Computed values

At the r2SCAN level, tetragonal BaSe2Te in P4mm, no. 99 shows a formation energy of -1.2 eV per atom.
At the HSE06 level, Sn substituting for B (Sn_B) in c-BN (1 in 27) shows a calculated widest gap near the Fermi level of 5.376 eV and a calculated gap between filled and empty levels of 0.000 eV. In experiments on undoped BN (cubic, F-43m), the band gap is 6.4 eV.
At the r2SCAN level, monoclinic AuCu3Pd(001) surface in C2/c, no. 15 (6.5 Å film) shows a mean distance to the nearest neighbour of 2.586 Å, a distance between the film's outermost nuclei of 4.452 Å and a shortest distance between two atoms of 2.526 Å.
According to r2SCAN, vanadium substituting for Cd in cinnabar-phase CdTe (1 in 12) has a substitution energy of 0.5 eV.
At the PBEsol level, tetragonal MnNb2Ta2(001) surface in I4/mmm, no. 139 (8.1 Å film) shows a density of states within about 0.2 eV of the Fermi level of 1.389 states/eV per atom.
According to mBEEF, a neutral Pd antisite on the In site (Pd_In) (site 2 of 2) in tetragonal In3PdPt12 in P4/mmm, no. 123 (32-atom cell, from the pure elements) (remark: doubtful: it includes the strain energy of another functional's geometry) has a formation energy of 1.6 eV.
At the PBEsol level, a neutral Ba antisite on the Ca site (Ba_Ca) (next to 12 Al, 3 Ba and 1 Ca) in rhombohedral Al8BaCa3 in R3m, no. 160 (48-atom cell) shows a density of states within about 0.4 eV of the Fermi level of 0.516 states/eV per atom.
According to EAM (force field), orthorhombic Co4FePd5 in Pmmm, no. 47 has a bulk modulus of 190 GPa.
According to LDA, the neutral Ba vacancy (V_Ba) in trigonal BaSi2 (27-atom cell) has a density of states within about 0.4 eV of the Fermi level of 0.402 states/eV per atom.
According to WC, In substituting for Ga (In_Ga) (next to 6 Ga, 6 Pd and 1 Pt) in rhombohedral Ga4Pd3Pt in R3, no. 146 (1 in 16) (remark: doubtful: it includes the strain energy of another functional's geometry) has a substitution energy of 0.6 eV.
At the r2SCAN level, a two-dimensional structure of orthorhombic CoTaTe5 in Cmcm, no. 63 (2 layers) shows a calculated band gap of 0.0 eV.
According to LDA, rhombohedral Cr2HfMn6Zr3 in R3m, no. 160 (remark: doubtful: it includes the strain energy of another functional's geometry) has a formation energy of -0.2 eV per atom.